| compound | space group | theory | remark | direction-averaged hole mass mh (harmonic mean) [m₀] |
|---|---|---|---|---|
| CaPbZrTiO6 | Amm2 | LDA+U | doubtful | 5.148 |
| SnPtS4 | P-3m1 | GLLB-SC | - | 1.448 |